crystal  space group  method  remark  top zone-centre optical mode [1/cm]
cubic TiAgSn  F4̄3m, No. 216  HSE06  not the ground state; without LO-TO splitting  297
MnPd5  P-62m  PBEsol  not the ground state; without LO-TO splitting  226